crystal & symmetry & system & method & remark & result \\
\hline
cubic AuAl$_7$ & Fm$\bar{3}$m & point defect Ge$_\text{Al}$ (next to 12 Al), 1 in 56 & r2SCAN & - & substitution energy 0.53 eV \\
MnIr5 & Cmmm & (010) surface, 17.0 Å film & HSE06 & - & mean density of states in a window of roughly ±0.2 eV centred on E$_F$ 0.673 states/eV per atom; spin polarisation in the vicinity of the Fermi level 26.59 %; largest single-site spin moment (m$_{max}$) 3.848 Bohr magnetons \\
monoclinic ordered Ba$_{0.5}$Sr$_{1.5}$CuO$_3$ & C2 & - & LDA & doubtful: it includes the strain energy of another functional's geometry & ΔH$_f$ -2.54 eV atom⁻¹ \\
ScNiAl$_2$ & - & (001) film, about 13 Å thick, with Ga for the outermost Al & HSE06 & doubtful: the average over energy may be far from the value at the Fermi level itself, and can even change the other way & mean density of states in a window of roughly ±0.2 eV centred on E$_F$ 0.380 states/eV per atom \\
KCNS & - & (010) film, about 13 Å thick, with Te for the outermost S & rVV10 & - & conduction band minimum below the vacuum level 2.13 eV \\
monoclinic Ga$_2$Al$_2$BP$_5$ & Cm & - & GFN1-xTB (tight binding) & - & v$_t$ (polycrystal) 3.670 km/s; Debye temperature from elastic constants 450.3 K \\
triclinic VRuO$_3$(010) slab & P$\bar{1}$ & 4.2 Å film & PBEsol & - & valence band maximum below the vacuum level 5.23 eV \\
Li10CuAgO8 & C2/m & - & G0W0+BSE & - & E$_b$^exc of the direct-exciton ground state 2.400 eV \\